Simulation summary

Crystal  System  Method  Remark  Result
OH-terminated amorphous InGaZnO₄ (6.9 OH nm⁻²)  surface Zn atom (bonded to 4 O; 2.5 Å below the adsorbate-free surface's top heavy atom) beside the adsorbed product of the step O-AlMe2* + H2O → O-AlMe(OH)* + CH4 (earlier: AlMe3 monomer binds at O-H and loses Me as CH4), coverage 0.86 per nm²  r²SCAN ΔSCF on r²SCAN+rVV10 geometries  its lab check passed, but had no case like this; one small patch, and a learned potential made the glass; the surface is metastable, as it has a lower form; the product may have lower forms  Zn 2p3/2 relative binding energy (substrate line set to zero) 0.13 eV; Zn 2p3/2 BE shift from the substrate line (initial-state part only) -0.08 eV; final-state (screening) contribution to the Zn 2p3/2 binding energy shift from the substrate line 0.21 eV
hydroxylated wurtzite ZnO(0001), with 5.6 bridging OH per nm²  surface Zn atom (bonded to 3 O, and to N of the adsorbate; 0.7 Å below the adsorbate-free surface's top heavy atom) beside the adsorbed product of the step O-H* + Zr(NMe2)4 → O-Zr(NMe2)3* + HNMe2, coverage 0.92 per nm²  HSE06 ΔSCF on r²SCAN+rVV10 geometries  its lab check passed, but had no case like this; the slab has an unscreened polarization field; the slab's own field lowers the top's lines by roughly 0.2 eV against the substrate's; the product may have lower forms  Zn 2p3/2 relative binding energy (substrate line set to zero) 0.04 eV